Calculated properties

Q: What does LAK on r2SCAN geometries give for an In atom (neighbours O at 2.07, 2.15, 2.23, 2.24, 2.25 and 2.34 Å; nearest metal Ga at 3.09 Å; 4.01 Å from the defect) at an O vacancy (charge +1; the missing O was bonded to 2 In and 1 Zn; nearest metals In at 2.1 Å, In at 2.1 Å, Zn at 2.7 Å, Zn at 3.6 Å and Zn at 3.7 Å) in low-density amorphous InGaZnO4 (5.53 g/cm³) (remark: a learned potential made the glass; it may ionize in a larger cell; this form is never the stable one in HSE06)?
A: The net s spin on the atom (in its PAW sphere) is 0.002 electrons, the net p spin on the atom (in its PAW sphere) is -0.001 electrons and the net d spin on the atom (in its PAW sphere) is 0.000 electrons.